| crystal | space group | system | functional | result |
|---|---|---|---|---|
| orthorhombic Hf2ZrNbO8 | No. 25 | biaxially strained by +1% in the (001) plane | DFT (PBE) | distance from O to its farthest first-shell neighbor 2.084 Å; strain along the (001) plane normal -0.434 % |
| TaNbO5 | Immm | - | DFT (PBE) | distance from O to its farthest first-shell neighbor 2.204 Å |
| orthorhombic Ge2N2O | No. 36 | biaxially strained by +0.5% in the (001) plane | DFT (PBE) | distance from O to its farthest first-shell neighbor 1.794 Å; strain along the (001) plane normal -0.059 % |
| double perovskite LiLa2TaO6 | - | biaxially strained by -1% in the (001) plane | DFT (PBEsol) | distance from O to its farthest first-shell neighbor 2.461 Å; strain along the (001) plane normal 0.964 % |
| orthorhombic zirconium titanate (ZrTiO4) | No. 65 | biaxially strained by -1.6% in the (100) plane | DFT (PBE) | distance from O to its farthest first-shell neighbor 2.093 Å; strain along the (100) plane normal 0.745 % |
| monoclinic MgCd3Zn4O8 | No. 6 | +1.5% uniaxial deformation along [001] | DFT (PBEsol) | distance from O to its farthest first-shell neighbor 2.221 Å; average lateral strain -0.573 % |
| orthorhombic CaSrTi2O6 | No. 25 | biaxially strained by -1% in the (001) plane | DFT (PBE) | distance from O to its farthest first-shell neighbor 1.956 Å; strain along the (001) plane normal 2.744 % |
| monoclinic magnesium titanate (MgTiO3) | No. 12 | biaxially strained by +3% in the (001) plane | DFT (r2SCAN) | distance from O to its farthest first-shell neighbor 2.456 Å; strain along the (001) plane normal -2.462 % |
| monoclinic Hf3Zr3O2 | No. 5 | biaxially strained by -2% in the (001) plane | DFT (PBEsol) | distance from O to its farthest first-shell neighbor 2.247 Å; strain along the (001) plane normal 1.689 % |
| orthorhombic SnGe2SiO8 | No. 35 | biaxially strained by -2% in the (001) plane | DFT (PBE) | distance from O to its farthest first-shell neighbor 2.250 Å; strain along the (001) plane normal 1.350 % |
| orthorhombic GeSiO4 | No. 18 | biaxially strained by -1.2% in the (100) plane | DFT (PBEsol) | distance from O to its farthest first-shell neighbor 1.935 Å; strain along the (100) plane normal 0.936 % |
| monoclinic TiCu3O4 | No. 10 | under an applied pressure of 1.5 GPa | DFT (r2SCAN) | distance from O to its farthest first-shell neighbor 2.015 Å; ΔV/V_0 -1.167 % |
| monoclinic MnCoW2O8 | No. 3 | -0.75% uniaxial deformation along [001] | DFT (PBEsol) | distance from O to its farthest first-shell neighbor 2.126 Å; average lateral strain 0.239 % |
| Sc3AlO6 | Cm | -1.6% uniaxial strain along [010] | DFT (PBE) | distance from O to its farthest first-shell neighbor 2.391 Å; average lateral strain 0.338 % |
| monoclinic GaAlO3 | No. 8 | biaxially strained by -2% in the (100) plane | DFT (PBE) | distance from O to its farthest first-shell neighbor 2.076 Å; strain along the (100) plane normal 2.292 % |
| triclinic K4PbO4 | No. 2 | under an applied pressure of 0.5 GPa | DFT (r2SCAN) | distance from O to its farthest first-shell neighbor 2.093 Å; ΔV/V_0 -1.394 % |
| orthorhombic GeSi2O6 | No. 21 | biaxially strained by +2.4% in the (100) plane | DFT (r2SCAN) | distance from O to its farthest first-shell neighbor 1.735 Å; strain along the (100) plane normal -2.340 % |
| IrMoO5 | Amm2 | +2.4% biaxial strain in the (001) plane | DFT (r2SCAN) | distance from O to its farthest first-shell neighbor 2.048 Å; strain along the (001) plane normal -0.959 % |
| SrMnCO2 | Pmmm | +2% uniaxial strain along [100] | DFT (PBEsol) | distance from O to its farthest first-shell neighbor 1.968 Å; average lateral strain -0.413 % |
| monoclinic In2V2O3S3 | No. 5 | biaxially strained by -0.8% in the (001) plane | DFT (PBE) | distance from O to its farthest first-shell neighbor 2.143 Å; strain along the (001) plane normal 0.678 % |
| TaVO5 | Cmmm | at 3 GPa | DFT (r2SCAN) | distance from O to its farthest first-shell neighbor 1.916 Å; ΔV/V_0 -2.036 % |
| LiGeNbO5 | Pnma | -0.5% uniaxial strain along [100] | DFT (PBE) | distance from O to its farthest first-shell neighbor 1.906 Å; average lateral strain 0.127 % |
| orthorhombic TaNbO4 | No. 65 | - | DFT (PBEsol) | distance from O to its farthest first-shell neighbor 2.073 Å |
| orthorhombic W2MoO9 | No. 65 | -0.75% uniaxial deformation along [001] | DFT (PBEsol) | distance from O to its farthest first-shell neighbor 1.909 Å; average lateral strain 0.056 % |
| orthorhombic Ge3HfO8 | No. 71 | +1.5% uniaxial deformation along [010] | DFT (PBEsol) | distance from O to its farthest first-shell neighbor 2.041 Å; average lateral strain -0.260 % |
| Cd2V2O7 | C2/m | -3.6% biaxial strain in the (001) plane | DFT (r2SCAN) | distance from O to its farthest first-shell neighbor 1.755 Å; strain along the (001) plane normal 4.494 % |
| monoclinic ZrTiN2O | No. 9 | biaxially strained by -2% in the (001) plane | DFT (PBE) | distance from O to its farthest first-shell neighbor 2.212 Å; strain along the (001) plane normal 2.064 % |
| Pb3Zr2TiO9 | Pm | +1% biaxial strain in the (001) plane | DFT (PBEsol) | distance from O to its farthest first-shell neighbor 2.288 Å; strain along the (001) plane normal -0.997 % |
| monoclinic In2Au2O3S3 | No. 5 | biaxially strained by +1% in the (100) plane | DFT (PBEsol) | distance from O to its farthest first-shell neighbor 2.239 Å; strain along the (100) plane normal -1.076 % |
| orthorhombic Pb3ZrTi2O9 | No. 35 | +2.4% uniaxial deformation along [010] | DFT (PBE) | distance from O to its farthest first-shell neighbor 2.115 Å; average lateral strain -1.797 % |
| monoclinic TiIrO4 | No. 14 | -1.5% uniaxial deformation along [001] | DFT (PBEsol) | distance from O to its farthest first-shell neighbor 2.015 Å; average lateral strain 0.572 % |
| RbVCrO6 | Imma | at 6 GPa | DFT-LDA | distance from O to its farthest first-shell neighbor 1.811 Å; ΔV/V_0 -3.967 % |